DFT results

hydroxylated monoclinic HfO2(-111), with 2.3 terminal OH and 2.3 bridging OH per nm², surface Hf atom (bonded to 6 O, and to N of the adsorbate; 1.8 Å below the adsorbate-free surface's top heavy atom) beside intact adsorbed BuNH2, coverage 0.76 per nm²; r²SCAN ΔSCF on r²SCAN+rVV10 geometries (remark: its lab check passed, but had no case like this; less sure for a transition metal in a compound); XPS chemical shift of Hf 4f7/2 from the substrate component 0.07 eV; initial-state contribution to the substrate-referenced hafnium 4f7/2 binding-energy shift 0.02 eV; final-state (screening) contribution to the Hf 4f7/2 binding energy shift from the substrate line 0.05 eV